Calculated properties

When an Ag_Mg center in ZnRh₅Mg₂B₂ (space group No. 127) (1 out of 8) is calculated with HSE, the mean density of states in a window of roughly ±0.4 eV centred on EF is 0.252 states/eV per atom. We ran TM on Cd substituting for Pd in TiPt9Pd2 (space group P4/mmm) (1 in 4) and found that its mean density of states in a window of roughly ±0.4 eV centred on EF is 1.003 states/eV per atom. We ran HSE12s on a C_O center (site 2 of 2) in Ta₂BaNaO₆ (space group No. 12) (1 out of 18) and found that its mean density of states in a window of roughly ±0.4 eV centred on EF is 0.114 states/eV per atom. We ran r2SCAN+D3(BJ) on a neutral Vac_V center (next to 6 S) in ordered WVS₂.₅Se₁.₅ (space group No. 156) (36-atom supercell) and found that its mean density of states in a window of roughly ±0.4 eV centred on EF is 0.169 states/eV per atom and its maximum spin magnetic moment on a single atom is 0.978 μ_B. When a neutral Ta vacancy in FeTa2S6 (space group C2/m) (27-atom cell) is calculated with rVV10, the mean density of states in a window of roughly ±0.4 eV centred on EF is 0.362 states/eV per atom, the spin polarization near the Fermi level is -44.41 %, the net spin magnetic moment per cell is 6.903 μ_B and the maximum spin magnetic moment on a single atom is 2.127 μ_B. When a neutral V_N center (site 3 of 3) in ordered W₀.₈₇₅Mo₀.₁₂₅N (space group No. 3) (32-atom supercell) is calculated with optB88-vdW, the mean density of states in a window of roughly ±0.4 eV centred on EF is 0.465 states/eV per atom. When a Sn_Ga center in Ga₂In (space group No. 227) (1 out of 16) is calculated with GGA-PBEsol (remark: doubtful), the mean density of states in a window of roughly ±0.4 eV centred on EF is 0.444 states/eV per atom. When a Pb_Si center in A15 V₃Si (12.5% Pb doping) is calculated with GGA-PBEsol, the mean density of states in a window of roughly ±0.4 eV centred on EF is 1.166 states/eV per atom. When a neutral V_Mg center (next to 3 In, 1 Ir, 4 Mg and 3 Pd) in In₂PdIrMg₄ (space group No. 187) (32-atom supercell) is calculated with r2SCAN+SOC, the mean density of states in a window of roughly ±0.4 eV centred on EF is 0.422 states/eV per atom. When a neutral Ta_V center in V₂TaZrGe₂ (space group No. 99) (24-atom supercell) is calculated with HSE03, the mean density of states in a window of roughly ±0.4 eV centred on EF is 0.343 states/eV per atom. When ScGe (space group C2/c) is calculated with r²SCAN, the mean density of states in a window of roughly ±0.4 eV centred on EF is 0.474 states/eV per atom. When a neutral Al vacancy in Y2Fe3Al (space group P63/mmc) (36-atom cell) is calculated with GGA-PBEsol, the mean density of states in a window of roughly ±0.4 eV centred on EF is 1.039 states/eV per atom, the spin polarization near the Fermi level is -34.42 %, the net spin magnetic moment per cell is 25.02 μ_B and the maximum spin magnetic moment on a single atom is 1.770 μ_B. We ran GGA-PBEsol on a Mg_Sn center in SnIr (space group No. 164) (1 out of 18) and found that its mean density of states in a window of roughly ±0.4 eV centred on EF is 0.461 states/eV per atom. We ran HSE on an Ag_Ni center in NiIr₄ (space group No. 166) (1 out of 7) and found that its mean density of states in a window of roughly ±0.4 eV centred on EF is 0.704 states/eV per atom. We ran GGA-PBEsol on Ti₅Si₄ (space group No. 92) and found that its mean density of states in a window of roughly ±0.4 eV centred on EF is 0.628 states/eV per atom. When an Au_Co center (next to 6 Co and 6 Ru) in Co₂IrRu₂ (space group No. 160) (25% Au doping) is calculated with SOGGA11, the mean density of states in a window of roughly ±0.4 eV centred on EF is 1.310 states/eV per atom, the spin polarization near the Fermi level is -5.51 % and the maximum spin magnetic moment on a single atom is 1.068 μ_B. We ran HSE on a neutral Sc_Zr center in ZrSc₃O (space group No. 221) (35-atom supercell) and found that its mean density of states in a window of roughly ±0.4 eV centred on EF is 1.038 states/eV per atom. When a Nb_W center (site 1 of 2) in ordered W₀.₈Mo₀.₂C (space group No. 187) (1 out of 16) is calculated with r²SCAN, the mean density of states in a window of roughly ±0.4 eV centred on EF is 0.193 states/eV per atom. When a Ge_Ga center in ordered Mg₂In₂.₅Ga₀.₅ (space group No. 123) (1 out of 4) is calculated with GGA-PBEsol, the mean density of states in a window of roughly ±0.4 eV centred on EF is 0.379 states/eV per atom. When Sc₅AsTe₅ (space group No. 12) is calculated with MS-PBEl, the mean density of states in a window of roughly ±0.4 eV centred on EF is 0.389 states/eV per atom. We ran GGA-PBEsol on a Bi_Sb center in CuYbSb (space group No. 36) (1 out of 8) (remark: doubtful) and found that its mean density of states in a window of roughly ±0.4 eV centred on EF is 3.772 states/eV per atom. When Ru2GeSi (space group Fm-3m) is calculated with DFT-LDA, the mean density of states in a window of roughly ±0.4 eV centred on EF is 0.205 states/eV per atom. We ran HSE on ordered Sn₀.₁₈₇₅Ge₀.₄₃₇₅Si₀.₃₇₅ (space group No. 8) and found that its mean density of states in a window of roughly ±0.4 eV centred on EF is 0.023 states/eV per atom. When a neutral V_Ti center (next to 3 Cu, 6 Ga and 4 Ti) in Ga₃CuTi₃ (space group No. 12) (42-atom supercell) is calculated with r²SCAN, the mean density of states in a window of roughly ±0.4 eV centred on EF is 0.689 states/eV per atom. We ran MS-PBEl on ordered TiW₀.₅Mo₀.₅Te₄ (space group No. 187) and found that its mean density of states in a window of roughly ±0.4 eV centred on EF is 0.326 states/eV per atom. When a neutral V_Sn center in SnCuSb₂ (space group No. 122) (32-atom supercell) is calculated with GGA-PBEsol, the mean density of states in a window of roughly ±0.4 eV centred on EF is 0.515 states/eV per atom. We ran GAM on Ni₆CoFe (space group No. 225) and found that its mean density of states in a window of roughly ±0.4 eV centred on EF is 1.157 states/eV per atom, its spin polarization near the Fermi level is -76.39 % and its maximum spin magnetic moment on a single atom is 3.123 μ_B. When a neutral Heᵢ center in ZnPt₆W (space group No. 123) (32-atom supercell) is calculated with vdW-DF3-opt2, the mean density of states in a window of roughly ±0.4 eV centred on EF is 0.553 states/eV per atom. When Cu3Au-type Pt₃V is calculated with r²SCAN, the mean density of states in a window of roughly ±0.4 eV centred on EF is 0.859 states/eV per atom, the spin polarization near the Fermi level is 63.50 % and the maximum spin magnetic moment on a single atom is 1.692 μ_B. In the lab, Pt3V (phase not stated) shows an ordered moment of 1 μB (for V, 1.7 K, atomically ordered). When a neutral V_Cs center in PbAgCs₂Cl₆ (space group No. 139) (40-atom supercell) is calculated with HSE, the mean density of states in a window of roughly ±0.4 eV centred on EF is 0.122 states/eV per atom. When ZnPt₃Ca₂Si₄ (space group No. 115) is calculated with GGA-PBEsol, the mean density of states in a window of roughly ±0.4 eV centred on EF is 0.382 states/eV per atom. We ran BEEF-vdW on a Sb_Sn center (site 3 of 3) in BiSn₃Cu₄ (space group No. 25) (16.7% Sb doping) and found that its mean density of states in a window of roughly ±0.4 eV centred on EF is 0.387 states/eV per atom.